Relaxed structures from a DFT study of an O vacancy near the interface of amorphous La2O3 on amorphous HfO2

They can include metastable forms and reference structures, such as a clean host or a free molecule. Learned potentials proposed many of the starting structures, and made any amorphous part.

A periodic cell (Hf40La36O133), relaxed in r2SCAN:
209
Lattice="11 0 0 0 11 0 0 0 24.8596" pbc="T T T"
La 1.984 9.16 0.103
La 1.214 4.697 0.319
O 4.426 6.163 0.291
O 8.278 2.171 0.365
Hf 9.678 7.117 0.352
O 0.594 7.362 0.871
La 7.607 10.546 0.916
O 0.724 10.823 0.879
La 4.371 1.942 1.1
O 0.325 3.016 1.508
La 7.59 4.359 1.469
O 8.863 8.515 1.453
O 5.906 8.574 1.583
O 9.521 5.615 1.711
O 2.904 8.547 2.076
O 6.017 0.602 2.265
O 3.738 3.8 2.366
La 4.043 6.002 2.84
La 0.769 0.792 2.977
O 3.259 0.838 3.119
O 6.386 5.719 3.058
La 4.565 9.791 3.244
O 9.498 0.149 3.403
La 7.699 7.717 3.432
La 0.811 7.965 3.351
O 8.168 3.479 3.55
La 10.609 4.269 3.697
O 1.59 5.863 3.768
La 7.581 1.234 4.009
La 3.471 2.768 4.541
O 9.742 7.841 4.471
O 6.614 9.427 4.527
O 1.118 10.025 4.493
O 0.986 2.579 4.554
O 4.288 4.949 5.032
O 3.87 8.228 5.032
O 5.781 2.262 5.267
La 6.604 4.516 5.292
La 9.889 10.075 5.701
O 7.331 6.662 5.829
O 10.033 4.371 5.89
O 8.5 0.92 6.196
La 2.621 6.378 6.331
La 2.668 10.438 6.269
O 0.702 7.675 6.506
La 9.621 6.568 6.628
La 5.687 8.234 6.584
O 2.851 1.919 6.745
La 0.517 2.605 6.929
O 5.074 10.463 7.166
O 0.577 10.868 7.21
La 6.584 1.228 7.414
O 1.686 4.542 7.664
O 9.114 8.836 7.659
O 4.345 5.836 7.886
O 3.077 8.691 7.899
O 6.478 3.522 7.968
La 3.902 3.482 8.305
La 0.659 8.822 8.562
O 9.628 6.048 8.947
O 5.926 8.136 9.122
O 0.562 2.369 9.357
La 4.375 9.99 9.441
O 7.432 0.259 9.533
O 4.45 1.404 9.615
La 7.724 4.832 9.561
La 8.069 8.946 9.702
La 0.563 4.92 9.93
La 3.964 6.628 9.97
O 1.686 7.1 10.042
O 2.089 10.345 10.046
La 9.756 1.005 10.185
O 2.901 4.087 10.405
O 10.255 9.626 10.416
O 9.181 3.407 10.538
La 2.162 1.421 10.819
O 5.904 4.125 11.109
La 6.19 1.8 11.271
O 3.905 8.569 11.573
O 7.847 5.97 11.733
La 1.311 8.867 11.792
O 8.402 1.199 12.134
O 0.102 1.355 12.238
O 7.661 9.566 12.325
O 0.915 4.646 12.435
O 4.41 5.89 12.354
O 10.798 7.103 12.368
La 3.131 3.95 12.787
Hf 6.371 5.164 12.814
La 9.64 3.255 12.885
La 8.676 7.687 13.091
O 2.108 10.838 13.156
O 7.21 3.328 13.332
Hf 4.228 7.694 13.33
O 6.047 0.791 13.572
O 2.22 7.513 13.613
Hf 8.076 10.994 13.625
O 6.231 7.206 13.67
Hf 0.733 6.178 13.834
Hf 3.963 0.348 13.967
O 9.898 9.886 14.124
Hf 0.459 0.603 14.155
O 4.443 9.422 14.426
O 5.233 4.397 14.482
O 9.607 1.517 14.557
O 1.324 2.321 14.639
O 10.59 4.574 14.738
O 7.897 5.839 14.817
Hf 6.285 2.483 14.93
O 2.385 5.048 14.892
O 4.176 2.01 14.983
O 10.309 7.245 15.029
O 7.652 8.976 15.428
O 4.455 7.051 15.485
O 7.493 0.792 15.655
Hf 6.563 7.129 15.741
O 2.69 10.85 15.885
Hf 1.123 3.738 16
O 8.067 3.35 16.056
Hf 4.127 4.903 16.118
Hf 9.715 8.929 16.058
O 10.982 0.03 16.207
Hf 9.363 5.425 16.151
O 5.114 0.037 16.449
Hf 3.945 9.092 16.406
Hf 9.289 1.441 16.669
O 5.45 3.006 16.845
O 2.922 3.425 16.86
O 0.38 5.675 16.901
O 8.664 7.186 17.041
Hf 6.827 10.273 17.023
Hf 3.762 1.526 17.146
O 10.678 2.908 17.17
O 5.934 5.572 17.2
O 2.227 8.361 17.186
O 5.757 8.461 17.21
O 8.823 10.434 17.427
Hf 1.446 10.338 17.547
O 3.337 6.035 17.638
O 10.847 8.921 17.733
Hf 7.098 3.656 17.86
O 1.855 1.37 18.036
O 8.749 4.874 18.059
O 7.89 1.812 18.194
O 3.496 10.303 18.25
Hf 1.422 6.618 18.299
O 1.425 4.498 18.993
Hf 4.836 6.252 18.963
O 6.25 10.322 18.974
O 10.112 1.041 19.108
O 4.612 1.687 19.121
Hf 0.576 2.622 19.165
Hf 8.883 6.513 19.194
O 8.477 8.499 19.223
Hf 9.854 10.001 19.326
O 6.846 6.511 19.634
O 0.934 10.293 19.566
O 10.855 6.951 19.654
O 4.458 4.553 19.827
O 7.034 3.419 19.865
Hf 4.471 10.788 19.933
O 2.713 6.64 20.087
O 4.782 7.945 20.076
Hf 6.687 8.626 20.147
Hf 8.439 1.85 20.345
O 9.943 3.288 20.309
O 1.723 2.6 20.835
Hf 5.26 2.834 20.783
Hf 2.432 4.673 20.816
O 8.483 10.745 20.783
O 10.342 9.105 21.247
O 3.16 9.647 21.157
O 9.064 5.853 21.286
O 5.745 9.958 21.399
O 0.645 5.199 21.497
Hf 1.229 9.935 21.479
O 4.126 1.056 21.644
O 6.709 1.672 21.633
Hf 3.616 7.639 21.845
O 7.566 7.941 21.8
Hf 10.822 7.015 21.939
O 3.732 3.501 22.017
Hf 10.111 4.03 22.272
O 6.122 4.232 22.3
O 9.091 2.184 22.409
O 1.542 8.112 22.433
Hf 7.357 5.939 22.501
Hf 8.574 9.559 22.537
O 2.989 5.838 22.587
O 1.085 0.438 22.681
O 5.382 6.68 22.682
Hf 2.484 2.01 22.809
Hf 5.001 10.707 23.118
O 0.65 3.123 23.36
O 8.399 4.387 23.424
O 9.71 8.075 23.377
Hf 7.26 2.56 23.489
Hf 4.513 4.766 23.612
O 4.119 8.815 23.646
O 10.617 5.739 23.66
O 6.703 9.431 23.833
O 9.083 10.731 23.97
O 3.365 0.573 24.115
O 6.06 0.98 24.197
O 3.079 3.385 24.366
O 7.424 6.62 24.45
La 10.485 1.43 24.576
Hf 5.694 7.744 24.655
O 5.859 3.629 24.767

A periodic cell (Hf40La36O133, charge +1, net moment 1 μB), relaxed in r2SCAN:
209
Lattice="11 0 0 0 11 0 0 0 24.8596" pbc="T T T"
La 1.967 9.273 0.037
O 4.429 6.201 0.297
Hf 9.638 7.171 0.289
O 8.254 2.223 0.35
La 1.136 4.825 0.423
O 0.538 7.518 0.79
La 7.61 10.594 0.888
O 0.714 10.896 0.884
La 4.459 1.973 1.113
La 7.553 4.424 1.387
O 8.836 8.557 1.427
O 0.307 2.994 1.547
O 9.562 5.607 1.589
O 5.901 8.63 1.557
O 2.884 8.645 2.033
O 6.072 0.607 2.32
O 4.375 3.731 2.551
La 4.057 6.013 2.774
O 1.576 5.651 2.914
La 0.834 0.787 2.988
O 6.454 5.868 3.011
O 3.306 0.874 3.167
La 0.861 7.907 3.221
La 4.581 9.809 3.218
O 9.517 0.185 3.412
La 7.766 7.812 3.412
O 8.141 3.517 3.476
La 10.603 4.209 3.597
La 7.63 1.262 4.045
O 9.839 7.759 4.411
O 1.083 2.607 4.541
O 1.153 9.959 4.454
La 3.553 2.77 4.603
O 6.712 9.514 4.598
La 6.581 4.623 5.031
O 4.195 5.082 5.018
O 3.968 8.246 4.997
O 5.885 2.386 5.473
La 9.956 10.034 5.664
O 10.109 4.327 5.847
O 7.378 6.645 5.8
O 8.684 0.948 6.214
La 2.716 10.366 6.247
O 0.797 7.509 6.505
La 5.798 8.288 6.53
La 2.805 6.363 6.582
La 9.678 6.496 6.601
O 2.891 1.819 6.757
La 0.538 2.577 6.893
O 5.116 10.435 7.225
O 0.65 10.729 7.182
La 6.738 1.11 7.424
O 9.168 8.78 7.614
O 1.753 4.458 7.718
O 3.177 8.519 7.853
O 4.504 5.518 8.064
La 3.918 3.272 8.42
La 0.697 8.736 8.541
O 6.509 2.983 8.761
O 9.664 6.013 8.938
O 5.99 8.006 9.142
O 0.554 2.252 9.334
O 7.498 0.118 9.524
La 4.414 9.85 9.471
La 7.727 4.857 9.632
La 8.135 8.833 9.684
O 4.369 1.202 9.887
La 0.591 4.851 9.945
O 1.775 6.983 10.033
O 2.125 10.225 10.001
La 4.078 6.473 10.086
La 9.753 0.946 10.192
O 10.302 9.573 10.393
O 2.871 3.859 10.493
O 9.202 3.416 10.578
La 2.132 1.332 10.823
La 6.293 1.909 11.088
O 5.83 4.248 11.164
O 3.922 8.504 11.601
O 7.856 5.959 11.763
La 1.338 8.801 11.764
O 8.373 1.202 12.116
O 0.083 1.313 12.248
O 7.657 9.554 12.316
O 10.803 7.098 12.374
O 0.938 4.659 12.469
O 4.321 5.851 12.47
La 9.635 3.255 12.901
La 3.089 3.867 12.89
Hf 6.354 5.183 12.877
La 8.674 7.689 13.099
O 2.164 10.88 13.119
O 7.195 3.332 13.321
Hf 4.194 7.666 13.385
O 5.958 0.807 13.522
Hf 8.028 10.995 13.598
O 6.209 7.216 13.686
O 2.181 7.566 13.682
Hf 0.722 6.19 13.868
Hf 3.93 0.294 14.102
O 9.868 9.899 14.126
Hf 0.446 0.596 14.159
O 9.598 1.515 14.547
O 5.233 4.399 14.517
O 4.448 9.386 14.478
O 1.29 2.336 14.635
O 10.57 4.582 14.745
O 7.867 5.84 14.815
O 4.116 2.07 14.941
Hf 6.247 2.484 14.903
O 2.369 5.056 14.915
O 10.275 7.254 15.036
O 7.61 9.005 15.421
O 4.443 7.041 15.525
O 7.456 0.815 15.614
Hf 6.563 7.148 15.764
O 2.646 10.837 15.837
O 8.051 3.363 16.046
Hf 1.094 3.746 16.023
Hf 4.12 4.907 16.148
Hf 9.672 8.947 16.053
O 10.959 0.056 16.206
Hf 9.334 5.428 16.151
O 5.061 0.078 16.361
Hf 3.917 9.059 16.445
Hf 9.26 1.465 16.652
O 5.421 3.006 16.837
O 2.896 3.443 16.884
O 0.355 5.681 16.898
O 8.601 7.194 17.019
Hf 6.785 10.323 17.002
Hf 3.739 1.562 17.173
O 10.643 2.924 17.175
O 5.915 5.576 17.227
O 2.19 8.367 17.214
O 5.742 8.491 17.225
O 8.78 10.46 17.4
Hf 1.412 10.355 17.54
O 3.321 6.048 17.653
O 10.805 8.954 17.721
Hf 7.073 3.664 17.849
O 1.823 1.39 18.016
O 8.719 4.891 18.06
O 7.85 1.815 18.172
O 3.479 10.345 18.211
Hf 1.397 6.611 18.311
O 6.205 10.37 18.946
O 1.4 4.511 18.996
Hf 4.811 6.255 18.987
O 10.073 1.067 19.107
O 4.569 1.719 19.116
Hf 0.546 2.639 19.18
Hf 8.848 6.532 19.194
O 8.443 8.519 19.196
Hf 9.817 10.027 19.308
O 0.902 10.338 19.544
O 10.825 6.978 19.639
O 6.816 6.525 19.657
O 4.409 4.559 19.847
O 6.995 3.421 19.851
Hf 4.431 10.817 19.929
O 2.688 6.654 20.09
O 4.749 7.975 20.055
Hf 6.654 8.663 20.119
Hf 8.409 1.875 20.334
O 9.915 3.317 20.301
O 1.692 2.621 20.849
Hf 5.222 2.857 20.799
Hf 2.401 4.69 20.834
O 8.43 10.768 20.751
O 3.118 9.672 21.117
O 10.314 9.151 21.218
O 9.036 5.888 21.267
O 5.708 9.99 21.375
O 0.611 5.231 21.478
Hf 1.195 9.981 21.461
O 4.095 1.085 21.636
O 6.674 1.686 21.638
Hf 3.585 7.676 21.829
O 7.527 7.983 21.773
Hf 10.797 7.053 21.916
O 3.693 3.517 22.059
Hf 10.097 4.062 22.271
O 6.084 4.272 22.263
O 9.067 2.216 22.39
O 1.512 8.159 22.414
Hf 7.319 5.975 22.461
Hf 8.536 9.606 22.512
O 2.96 5.875 22.58
O 1.082 0.452 22.709
O 5.348 6.724 22.673
Hf 2.441 2.06 22.864
Hf 4.991 10.762 23.101
O 9.661 8.11 23.324
O 0.63 3.157 23.366
O 8.368 4.427 23.399
Hf 7.247 2.597 23.461
Hf 4.472 4.802 23.614
O 10.594 5.792 23.637
O 4.106 8.871 23.619
O 6.694 9.477 23.806
O 9.084 10.766 23.944
O 3.364 0.622 24.118
O 6.057 1.01 24.211
O 7.4 6.662 24.419
O 3.055 3.467 24.458
La 10.462 1.486 24.594
Hf 5.68 7.798 24.625
O 5.854 3.663 24.71

A periodic cell (Hf40La36O133, charge +2), relaxed in HSE06:
209
Lattice="11 0 0 0 11 0 0 0 24.8596" pbc="T T T"
La 1.987 9.282 0.059
O 4.431 6.2 0.302
Hf 9.646 7.18 0.289
O 8.274 2.228 0.365
La 1.101 4.794 0.435
O 0.532 7.563 0.789
La 7.589 10.56 0.878
O 0.758 10.916 0.904
La 4.493 1.964 1.133
La 7.6 4.433 1.393
O 8.823 8.542 1.442
O 5.906 8.664 1.528
O 0.309 2.973 1.566
O 9.599 5.6 1.564
O 2.885 8.65 2.049
O 6.107 0.607 2.327
O 4.37 3.7 2.58
La 4.04 5.941 2.753
O 1.57 5.654 2.878
La 0.891 0.781 3.013
O 6.454 5.871 2.992
O 3.357 0.851 3.224
La 0.861 7.909 3.2
La 4.608 9.796 3.217
La 7.784 7.798 3.426
O 9.591 0.223 3.457
O 8.183 3.561 3.486
La 10.665 4.191 3.613
La 7.693 1.31 4.006
O 9.854 7.775 4.427
O 1.169 9.938 4.459
O 1.156 2.601 4.561
La 3.61 2.742 4.645
O 6.705 9.461 4.592
La 6.572 4.656 5.003
O 4.187 5.098 5.016
O 3.98 8.346 5.075
O 5.953 2.403 5.438
La 9.986 10.044 5.649
O 10.235 4.349 5.849
O 7.379 6.638 5.822
O 8.646 0.902 6.167
La 2.744 10.358 6.244
La 5.817 8.339 6.528
La 2.834 6.382 6.617
La 9.698 6.491 6.609
O 0.817 7.457 6.567
O 2.961 1.876 6.839
La 0.625 2.639 6.918
O 0.682 10.731 7.162
O 5.136 10.479 7.277
La 6.756 1.141 7.376
O 9.222 8.757 7.642
O 1.811 4.49 7.8
O 3.187 8.554 7.876
O 4.517 5.546 8.107
La 3.969 3.318 8.515
La 0.71 8.781 8.522
O 6.442 2.987 8.727
O 9.683 5.859 8.916
O 5.973 8.074 9.186
O 0.475 2.281 9.348
O 7.543 0.167 9.504
La 4.412 9.929 9.499
La 7.715 4.839 9.616
La 8.132 8.886 9.676
La 0.66 4.921 9.94
O 2.122 10.267 9.992
La 4.145 6.585 10.075
O 1.811 7.024 10.059
La 9.757 0.913 10.21
O 4.374 1.214 10.2
O 10.321 9.553 10.382
O 2.819 3.766 10.544
O 8.919 3.244 10.622
La 2.065 1.366 10.788
La 6.456 1.947 11.061
O 5.805 4.263 11.147
O 3.919 8.539 11.621
O 7.854 5.955 11.736
La 1.36 8.792 11.736
O 8.418 1.126 12.165
O 0.102 1.295 12.264
O 7.702 9.49 12.281
O 4.31 5.872 12.445
O 10.824 7.122 12.373
O 0.933 4.678 12.467
La 9.632 3.202 12.902
La 3.094 3.908 12.885
Hf 6.352 5.191 12.853
O 2.297 0.024 13.076
La 8.692 7.641 13.084
O 7.18 3.31 13.273
Hf 4.187 7.665 13.388
O 5.966 0.714 13.484
Hf 8.014 10.909 13.603
O 6.197 7.215 13.676
O 2.174 7.595 13.69
Hf 0.72 6.197 13.869
Hf 3.947 0.235 14.207
Hf 0.464 0.606 14.186
O 9.872 9.882 14.171
O 4.143 2.203 14.409
O 5.29 4.476 14.533
O 4.506 9.339 14.532
O 9.637 1.518 14.56
O 1.28 2.344 14.632
O 10.56 4.574 14.733
Hf 6.207 2.459 14.816
O 7.861 5.856 14.789
O 2.362 5.06 14.904
O 10.259 7.229 15.035
O 7.579 9.035 15.39
O 4.42 7.023 15.537
O 7.454 0.834 15.573
Hf 6.551 7.16 15.743
O 2.598 10.743 15.794
O 8.066 3.381 16.034
Hf 1.076 3.747 16.015
Hf 4.125 4.896 16.133
Hf 9.311 5.418 16.131
Hf 9.622 8.915 16.06
O 10.967 0.11 16.239
O 5.006 0.256 16.268
Hf 3.861 8.989 16.458
Hf 9.261 1.464 16.64
O 5.385 2.969 16.756
O 2.906 3.374 16.805
O 0.335 5.654 16.904
O 8.552 7.192 16.986
Hf 6.74 10.392 16.963
O 10.656 2.907 17.192
O 5.891 5.556 17.24
O 5.721 8.549 17.166
Hf 3.745 1.573 17.34
O 2.163 8.336 17.28
O 8.729 10.446 17.374
Hf 1.388 10.353 17.552
O 3.318 6.005 17.658
O 10.771 8.988 17.707
Hf 7.055 3.641 17.802
O 8.68 4.89 18.047
O 1.821 1.374 18.071
O 7.814 1.792 18.136
O 3.495 10.375 18.171
Hf 1.392 6.547 18.334
O 6.174 10.363 18.919
O 1.411 4.477 19.002
Hf 4.793 6.218 19.007
O 10.035 1.062 19.114
O 4.568 1.709 19.162
Hf 0.515 2.627 19.202
Hf 8.831 6.506 19.206
O 8.442 8.493 19.194
Hf 9.791 10.017 19.307
O 0.872 10.334 19.549
O 10.815 6.956 19.63
O 6.799 6.525 19.652
O 6.97 3.388 19.822
O 4.392 4.523 19.866
O 4.743 7.964 20.042
Hf 4.415 10.777 19.96
O 2.7 6.617 20.094
Hf 6.651 8.655 20.106
Hf 8.389 1.866 20.338
O 9.893 3.308 20.309
O 8.401 10.749 20.747
Hf 5.238 2.861 20.848
O 1.67 2.615 20.876
Hf 2.4 4.661 20.86
O 3.09 9.639 21.081
O 10.302 9.147 21.218
O 9.028 5.881 21.267
O 5.69 9.976 21.368
O 0.601 5.213 21.479
Hf 1.178 9.967 21.466
O 4.09 1.059 21.642
O 6.676 1.68 21.664
Hf 3.577 7.662 21.829
O 7.516 7.979 21.764
Hf 10.791 7.035 21.917
O 3.688 3.492 22.089
Hf 10.097 4.044 22.284
O 6.079 4.264 22.28
O 9.061 2.207 22.391
O 1.505 8.148 22.406
Hf 7.316 5.977 22.473
Hf 8.531 9.596 22.515
O 2.969 5.857 22.577
O 1.101 0.423 22.734
O 5.345 6.716 22.68
Hf 2.434 2.044 22.893
Hf 5.004 10.766 23.112
O 9.645 8.088 23.313
O 0.616 3.13 23.397
O 8.368 4.424 23.398
Hf 7.263 2.593 23.49
Hf 4.465 4.788 23.641
O 10.598 5.785 23.636
O 4.101 8.874 23.608
O 6.689 9.477 23.793
O 9.084 10.748 23.953
O 3.393 0.628 24.138
O 6.07 1.005 24.231
O 7.394 6.66 24.422
O 3.053 3.466 24.486
La 10.465 1.455 24.626
Hf 5.673 7.792 24.62
O 5.866 3.663 24.737

A periodic cell (Hf40La36O133, charge +1, net moment 1 μB), relaxed in HSE06:
209
Lattice="11 0 0 0 11 0 0 0 24.8596" pbc="T T T"
La 1.978 9.278 0.058
O 4.433 6.204 0.299
Hf 9.642 7.182 0.292
O 8.266 2.23 0.352
La 1.113 4.798 0.427
O 0.53 7.557 0.801
La 7.587 10.579 0.875
O 0.745 10.918 0.888
La 4.483 1.966 1.115
La 7.594 4.416 1.387
O 8.82 8.558 1.43
O 0.296 2.984 1.547
O 5.906 8.657 1.534
O 9.572 5.618 1.589
O 2.881 8.645 2.039
O 6.094 0.613 2.325
O 4.348 3.703 2.558
La 4.041 5.951 2.75
O 1.567 5.641 2.878
La 0.869 0.773 2.998
O 6.445 5.854 2.983
O 3.338 0.848 3.198
La 0.863 7.894 3.211
La 4.603 9.79 3.206
La 7.78 7.781 3.401
O 9.572 0.238 3.466
O 8.16 3.536 3.484
La 10.644 4.185 3.604
La 7.66 1.289 4.036
O 9.846 7.777 4.412
O 1.153 9.932 4.438
O 1.133 2.596 4.534
La 3.587 2.74 4.617
O 6.699 9.445 4.558
La 6.564 4.641 5
O 4.182 5.087 5.005
O 3.968 8.306 5.033
O 5.923 2.405 5.461
La 9.965 10.03 5.648
O 10.202 4.327 5.837
O 7.38 6.628 5.788
O 8.603 0.876 6.191
La 2.728 10.342 6.218
O 0.802 7.446 6.541
La 5.811 8.309 6.499
La 2.814 6.36 6.607
La 9.686 6.478 6.599
O 2.93 1.839 6.77
La 0.61 2.597 6.896
O 0.669 10.705 7.145
O 5.133 10.438 7.214
La 6.717 1.135 7.421
O 9.21 8.748 7.62
O 1.793 4.441 7.749
O 3.153 8.548 7.836
O 4.48 5.525 8.092
La 3.924 3.285 8.46
La 0.692 8.756 8.523
O 6.512 2.989 8.786
O 9.68 5.899 8.898
O 5.979 8.045 9.139
O 0.556 2.232 9.326
La 4.392 9.857 9.438
O 7.527 0.145 9.504
La 7.763 4.828 9.668
La 8.126 8.898 9.658
O 4.368 1.188 9.903
La 0.606 4.832 9.939
O 1.789 6.981 10.035
O 2.125 10.217 10.005
La 4.093 6.51 10.091
La 9.756 0.964 10.21
O 10.302 9.589 10.361
O 2.855 3.803 10.518
O 9.237 3.413 10.611
La 2.125 1.313 10.824
La 6.279 1.904 11.094
O 5.837 4.222 11.186
O 3.929 8.504 11.596
La 1.35 8.777 11.738
O 7.854 5.953 11.778
O 8.357 1.206 12.114
O 0.076 1.313 12.247
O 7.676 9.547 12.312
O 10.788 7.125 12.386
O 0.937 4.678 12.463
O 4.33 5.855 12.452
La 9.634 3.242 12.915
La 3.084 3.889 12.882
Hf 6.355 5.172 12.884
La 8.663 7.685 13.109
O 2.15 10.87 13.121
O 7.203 3.332 13.341
Hf 4.196 7.665 13.382
O 5.948 0.806 13.521
Hf 8.022 10.994 13.592
O 6.206 7.21 13.693
O 2.182 7.553 13.653
Hf 0.715 6.195 13.856
Hf 3.917 0.293 14.105
O 9.85 9.898 14.136
Hf 0.433 0.588 14.153
O 9.586 1.503 14.542
O 5.216 4.386 14.51
O 4.425 9.383 14.479
O 1.273 2.331 14.623
O 10.563 4.59 14.742
O 7.861 5.847 14.835
Hf 6.241 2.478 14.908
O 2.36 5.053 14.911
O 4.115 2.055 14.959
O 10.267 7.254 15.044
O 7.607 8.997 15.432
O 4.437 7.035 15.519
O 7.447 0.8 15.612
Hf 6.55 7.146 15.768
O 2.643 10.835 15.846
Hf 1.086 3.74 16.008
O 8.043 3.334 16.051
Hf 4.11 4.906 16.145
Hf 9.668 8.959 16.062
O 10.954 0.05 16.201
Hf 9.349 5.463 16.153
O 5.054 0.065 16.368
Hf 3.903 9.066 16.449
Hf 9.25 1.466 16.645
O 5.42 3.004 16.84
O 2.887 3.439 16.873
O 0.36 5.67 16.904
O 8.614 7.21 17.035
Hf 6.779 10.313 16.999
Hf 3.737 1.56 17.174
O 10.651 2.908 17.178
O 5.904 5.571 17.23
O 2.183 8.37 17.227
O 5.729 8.49 17.214
O 8.773 10.464 17.403
Hf 1.407 10.361 17.55
O 3.325 6.044 17.658
O 10.798 8.977 17.73
Hf 7.079 3.659 17.844
O 1.825 1.39 18.027
O 8.71 4.904 18.047
O 7.865 1.82 18.181
O 3.473 10.35 18.211
Hf 1.405 6.592 18.324
O 6.196 10.351 18.945
O 1.402 4.511 19.011
Hf 4.81 6.247 18.995
O 10.075 1.068 19.137
O 4.571 1.713 19.122
Hf 0.542 2.638 19.187
Hf 8.848 6.536 19.197
O 8.444 8.52 19.216
Hf 9.816 10.029 19.319
O 10.825 6.974 19.641
O 0.897 10.339 19.554
O 6.816 6.532 19.652
O 6.988 3.414 19.848
O 4.405 4.557 19.861
Hf 4.428 10.816 19.929
O 2.691 6.648 20.093
O 4.754 7.958 20.07
Hf 6.651 8.661 20.129
Hf 8.41 1.876 20.344
O 9.915 3.318 20.311
Hf 5.224 2.857 20.804
Hf 2.405 4.686 20.845
O 8.429 10.768 20.765
O 1.688 2.629 20.862
O 3.116 9.665 21.109
O 10.319 9.156 21.228
O 9.041 5.892 21.275
O 5.698 9.99 21.373
O 0.614 5.229 21.494
Hf 1.2 9.981 21.468
O 4.094 1.081 21.638
O 6.675 1.694 21.648
Hf 3.584 7.677 21.834
O 7.528 7.985 21.782
Hf 10.8 7.049 21.921
O 3.696 3.511 22.07
Hf 10.101 4.059 22.278
O 6.085 4.269 22.28
O 9.065 2.22 22.397
O 1.515 8.162 22.417
Hf 7.323 5.976 22.47
Hf 8.544 9.604 22.519
O 2.976 5.872 22.576
O 1.097 0.448 22.721
O 5.354 6.724 22.685
Hf 2.442 2.059 22.875
Hf 4.996 10.769 23.102
O 9.664 8.104 23.323
O 0.621 3.145 23.387
O 8.371 4.43 23.4
Hf 7.251 2.603 23.47
Hf 4.473 4.798 23.625
O 10.599 5.793 23.648
O 4.104 8.877 23.62
O 6.691 9.485 23.8
O 9.085 10.758 23.958
O 3.383 0.634 24.128
O 6.064 1.012 24.218
O 7.403 6.663 24.422
O 3.054 3.471 24.469
La 10.463 1.471 24.605
Hf 5.679 7.795 24.619
O 5.862 3.665 24.733
